Task: estimate the r2SCAN meta-GGA result for a neutral Ga vacancy in BaGa (I4/mmm) (64-atom cell).
Answer: mean outward shift of the defect site's first shell of neighbours 0.017 Å

Q: What does r2SCAN meta-GGA give for a neutral vanadium vacancy (Vac<sub>V</sub>) (site 3 of 3) in vanadium aluminum carbide V<sub>5</sub>Al<sub>2</sub>C<sub>3</sub> (R-3m) (40-atom cell)?
A: The mean outward shift of the defect site's first shell of neighbours is -0.011 Å and the largest shift of a host atom is 0.067 Å.

Q: What does r2SCAN meta-GGA give for a neutral iron vacancy (V<sub>Fe</sub>) (next to 6 Co and 2 Ni) in intermetallic Fe<sub>4</sub>Co<sub>3</sub>Ni (Pmmm) (32-atom cell)?
A: The mean outward shift of the defect site's first shell of neighbours is -0.014 Å and the largest shift of a host atom is 0.087 Å.

Q: What does r2SCAN meta-GGA give for a neutral nitrogen vacancy (V<sub>N</sub>) in Hf<sub>5</sub>TaC<sub>4</sub>N<sub>2</sub> (P-3m1) (36-atom cell)?
A: The mean outward shift of the defect site's first shell of neighbours is 0.067 Å and the largest shift of a host atom is 0.082 Å.

Q: What does r2SCAN meta-GGA give for a neutral selenium vacancy (V<sub>Se</sub>) (site 7 of 7) in ordered ZnS<sub>0.125</sub>Se<sub>0.875</sub> (P3m1) (48-atom cell)?
A: The mean outward shift of the defect site's first shell of neighbours is -0.315 Å and the largest shift of a host atom is 0.670 Å.

Task: estimate the r2SCAN meta-GGA result for a neutral titanium vacancy (Vac<sub>Ti</sub>) in titanium vanadium oxide TiVO<sub>4</sub> (Pmc2<sub>1</sub>) (24-atom cell).
Answer: mean outward shift of the defect site's first shell of neighbours 0.239 Å and largest shift of a host atom 0.664 Å

Q: What does r2SCAN meta-GGA give for a neutral tellurium vacancy (V<sub>Te</sub>) (site 3 of 5) in titanium telluride Ti<sub>3</sub>Te<sub>5</sub> (P-1) (32-atom cell)?
A: The mean outward shift of the defect site's first shell of neighbours is 0.269 Å and the largest shift of a host atom is 0.374 Å.

Q: What does r2SCAN meta-GGA give for neutral ruthenium on the aluminum site (Ru<sub>Al</sub>) (next to 5 Al, 8 Ru and 1 W) in intermetallic WRu<sub>5</sub>Al<sub>4</sub> (P4/mmm) (40-atom cell) (remark: doubtful: the result may have an error that comes from the set-up or the analysis)?
A: The mean outward shift of the defect site's first shell of neighbours is 0.003 Å.

Q: What does DFT (PBEsol) give for a neutral germanium vacancy (V<sub>Ge</sub>) in SnGe<sub>2</sub>SiO<sub>8</sub> (Cmmm) (24-atom cell)?
A: The mean outward shift of the defect site's first shell of neighbours is 0.102 Å and the largest shift of a host atom is 0.157 Å.

Q: What does r2SCAN meta-GGA give for a neutral hafnium vacancy (V<sub>Hf</sub>) (site 1 of 2) in hafnium tantalum molybdenum carbide Hf<sub>2</sub>Ta<sub>5</sub>MoC<sub>6</sub> (P1) (28-atom cell)?
A: The mean outward shift of the defect site's first shell of neighbours is 0.006 Å and the largest shift of a host atom is 0.183 Å.

Task: estimate the r2SCAN meta-GGA result for a neutral La vacancy (next to 1 Ir, 2 Pd and 3 Te) in La4IrPdTe2 (P2/m) (32-atom cell).
Answer: mean outward shift of the defect site's first shell of neighbours -0.077 Å and largest shift of a host atom 0.228 Å

Task: estimate the r2SCAN meta-GGA result for a neutral Pt-on-Al antisite (4-fold site) in CaPtPdAl2 (P4/nmm) (30-atom cell).
Answer: mean outward shift of the defect site's first shell of neighbours 0.134 Å and largest shift of a host atom 0.136 Å

Task: estimate the r2SCAN meta-GGA result for neutral carbon on the nitrogen site (C<sub>N</sub>) in Zr<sub>2</sub>Nb<sub>2</sub>CN (P4mm) (24-atom cell).
Answer: mean outward shift of the defect site's first shell of neighbours -0.021 Å and largest shift of a host atom 0.072 Å

Task: estimate the r2SCAN meta-GGA result for neutral molybdenum on the selenium site (Mo<sub>Se</sub>) (next to 4 Mo) in Chevrel-phase YMo<sub>6</sub>Se<sub>8</sub> (30-atom cell).
Answer: mean outward shift of the defect site's first shell of neighbours 0.002 Å and largest shift of a host atom 0.435 Å

Task: estimate the r2SCAN meta-GGA result for a neutral Mg vacancy in MgTi2C (R-3m) (28-atom cell).
Answer: mean outward shift of the defect site's first shell of neighbours -0.020 Å and largest shift of a host atom 0.050 Å

Q: What does r2SCAN meta-GGA give for neutral copper on the selenium site (Cu<sub>Se</sub>) in potassium copper selenide KCuSe (P6<sub>3</sub>/mmc) (24-atom cell)?
A: The mean outward shift of the defect site's first shell of neighbours is 0.027 Å and the largest shift of a host atom is 0.027 Å.